1. Ti4GeC3 (P63/mmc): DFT (r2SCAN) magnetization M 0.00 μ_B/atom
2. KMoO2 (#166): r2SCAN+U V/N 13.8 Å³/atom
3. LiNi2F6 (#65): r2SCAN+U V/N 10.4 Å³/atom
4. Ag2MoO3(SeO3) (#173): r2SCAN+U calculated minimum vertical gap between the valence and conduction bands 2.46 eV